Computed values

With r²SCAN, we obtain for cubic Ga<sub>4</sub>Cr [Im-3m] an elastic constant (C11) of 188 GPa, an elastic constant (C12) of 57.4 GPa and an elastic constant (C44) of 80.3 GPa. With r²SCAN, we obtain for NaCl-type thorium mononitride an elastic constant (C11) of 340 GPa, an elastic constant (C12) of 110 GPa and an elastic constant (C44) of 78.4 GPa. Calculations on tetragonal Al<sub>4</sub>Zn<sub>3</sub>PdLa<sub>2</sub> [P-4m2] with r²SCAN yield an elastic constant (C11) of 145 GPa, an elastic constant (C12) of 35.0 GPa, an elastic constant (C13) of 65.9 GPa, an elastic constant (C33) of 124 GPa, an elastic constant (C44) of 52.4 GPa and an elastic constant (C66) of 44.3 GPa. With r²SCAN, we obtain for ZrSn2 [P6222] an elastic constant (C11) of 192 GPa, an elastic constant (C12) of 42.5 GPa, an elastic constant (C13) of 41.7 GPa, an elastic constant (C33) of 247 GPa and an elastic constant (C44) of 48.3 GPa.